Calculated properties

At the DFT-r2SCAN level, BaTl2 (P63/mmc) shows a plasma frequency of 1.71 eV, a rms Fermi velocity of 5.93 ×10⁵ m/s, a resistivity times mean free path of 110 ×10⁻¹⁶ Ω m², a lowest plasma frequency of 1.31 eV, a highest plasma frequency of 1.88 eV and a resistivity times mean free path along best axis of 95.1 ×10⁻¹⁶ Ω m².